Computed values

| crystal | space group | case | method | remark | result |
|---|---|---|---|---|---|
| HfFeCo₄ | F4̄3m, cubic | - | SCAN+rVV10 | - | density of states within about 0.4 eV of the Fermi level 0.840 states/eV per atom; spin polarisation near the Fermi level -52.21 %; largest spin moment on one atom 3.075 μB |
| Hf₂ZrTiN₂ | Amm2, orthorhombic | neutral Hf-on-Zr antisite, 24 atoms/cell | r2SCAN+SOC | - | density of states within about 0.4 eV of the Fermi level 0.427 states/eV per atom |
| ZrCu6Ga6 | C2/m | neutral Cu-on-Ga antisite (site 3 of 3), 26-atom cell | DFT (LDA) | - | density of states within about 0.4 eV of the Fermi level 0.291 states/eV per atom |
| Cs2LiCdF6 | Fm-3m | - | DFT (r2SCAN) | - | density of states within about 0.4 eV of the Fermi level 0.965 states/eV per atom |
| Ti₃CoRu₂Si₃ | Amm2, orthorhombic | - | DFT (LDA) | doubtful: the average over energy may be far from the value at the Fermi level itself, and can even change the other way | density of states within about 0.4 eV of the Fermi level 0.665 states/eV per atom |
| AgCuBiO₄ | Imma, orthorhombic | neutral Bi-on-Cu antisite, 28 atoms/cell | DFT (LDA) | - | density of states within about 0.4 eV of the Fermi level 0.365 states/eV per atom; spin polarisation near the Fermi level -0.76 %; net spin moment of the cell 0.740 μB; largest spin moment on one atom 0.437 μB |
| Al₄NPAs₂ | Pmm2, orthorhombic | neutral Al interstitial, 32 atoms/cell | DFT (LDA) | - | density of states within about 0.4 eV of the Fermi level 0.133 states/eV per atom |
| Zr₆CoSn₂ | P6̄2m, hexagonal | - | HISS | doubtful: a missing or small moment may come from starting with too little spin, or none | density of states within about 0.4 eV of the Fermi level 0.681 states/eV per atom |